Calculated properties

## cubic ordered In0.125Ga0.875Sb [F-43m], O interstitial defect
r2SCAN results
binding energy Eb of one inserted O atom: 1.39 eV
relaxation volume of one O interstitial: 14.4 Å^3
M_tot(host cell + one O atom) − M_tot(host cell): 0.00 Bohr magnetons